First-principles data

We ran r²SCAN on a regular Hf atom (as a self-trapping site) near the interface of HfO2/SiO2 on Si0.75Ge0.25(001) strained to Si (a-HfO2, 2.8 Å from interface 3 = 2nd SiO2/HfO2 interface, 5×O coordination) (remark: one site in one model; shallow levels aren't counted) and found that its stable charge from the valence band maximum to the conduction band minimum of Si0.75Ge0.25 is 0.00 e.
When Ge on Si's site near the interface of SiO2 on Si0.75Ge0.25(001) strained to Si (site in the amorphous SiO2 film, 2.2 Å off interface 1, CN = 4 (O)) is calculated with HSE (remark: one site in one model; shallow levels aren't counted), the stable charge from the valence band maximum to the conduction band minimum of Si0.75Ge0.25 is 0.00 e.